ZnIn₂Te₄ (zinc indium telluride) (I4̄) was studied in HSE06 with spin–orbit coupling, where its intrinsic Seebeck coefficient at 900 K with DOS scattering equals -679 μV K⁻¹.

Mn3B7O13F (R3c) was studied in HSE06, where its clamped-ion dielectric permittivity ε(∞) equals 2.77, its refractive index equals 1.66, its n_max − n_min equals 0.040, its normal-incidence reflectance below the band gap equals 0.062 and its αe equals 20.3 Å³ per formula unit.